First-principles data

Formula; Space group; Theory; Onset of direct absorption at 1 per μm [eV]; Theoretical onset above band gap [eV]; Onset of direct absorption at 10 per μm [eV]; Direct absorption at 589 nm [per μm]; Efficiency of an ideal solar cell 0.5 μm thick by direct absorption [%]
MgTl₂CsF₅; Immm, orthorhombic; r2SCAN shifted to the HSE06 gap; 4.89; 0.11; 5.03; 0.00; 0.0
ammonium tetrafluoroaluminate; P4₂/mbc, tetragonal; r2SCAN+rVV10 shifted to the HSE06 gap; 9.89; 0.44; 10.43; 0.00; 0.0
C₃H₃F₃LiNO₃S; P2₁/c, monoclinic; r2SCAN+rVV10 shifted to the HSE06 gap; 8.18; 0.04; 9.25; 0.00; 0.0
SnCdSr₂Cl₈; P2/m, monoclinic; r2SCAN+rVV10 shifted to the HSE06 gap; 4.37; 0.24; 4.57; 0.00; 0.0
BaCaF4; P4/mmm; r2SCAN shifted to the HSE06 gap; 8.52; 0.31; 10.24; 0.00; 0.0
Zn3Fe2(SeO3)6; P21/c; r2SCAN+U shifted to the HSE06 gap; 3.62; 0.05; 3.84; 0.00; 0.8
TlCdO₅P; C2/c, monoclinic; r2SCAN shifted to the HSE06 gap; 3.92; 1.18; 4.81; 0.00; 0.5
C₁₁H₁₂Cl₂; P1̄, triclinic; r2SCAN+rVV10 shifted to the HSE06 gap; 6.17; 0.16; 6.94; 0.00; 0.0
NpFe₂Ba₃O₉; P3̄m1, trigonal; r2SCAN+U shifted to the HSE06 gap; 3.98; 0.25; 4.27; 0.00; 0.0
MnCaSrS₃; Pnma, orthorhombic; r2SCAN shifted to the HSE06 gap; 3.32; 0.40; 3.74; 0.00; 1.9
α-alane (aluminium hydride); -; r2SCAN shifted to the HSE06 gap; 5.32; 1.87; 5.92; 0.00; 0.0
GaZn₃LuO₆; R3m, rhombohedral; r2SCAN shifted to the HSE06 gap; 3.31; 0.03; 4.75; 0.00; 2.1